Q: What does LAK on r2SCAN geometries give for an O atom (bonded to 3 Ga; 3.24 Å from the defect) at an O vacancy (charge 0; the missing O was bonded to 2 Ga and 1 Zn; nearest metals Ga at 1.6 Å, Ga at 1.6 Å, Zn at 2.3 Å, Ga at 2.9 Å and Ga at 3.2 Å) in amorphous gallium-zinc oxide (5:1 Ga:Zn) (remark: such values missed their lab check; a learned potential made the glass)?
A: The NQCC C_Q for ¹⁷O is 5.35 MHz.

Task: estimate the r2SCAN with semicore states result for an O atom (bonded to 2 In and 1 Ga at 1.85 to 2.15 Å) in amorphous In-Ga-Zn oxide (In:Ga:Zn = 3:2:1) (defect-free, quenched sample 7) (remark: such values missed their lab check; a learned potential made the glass).
Answer: NQCC C_Q for ¹⁷O 5.65 MHz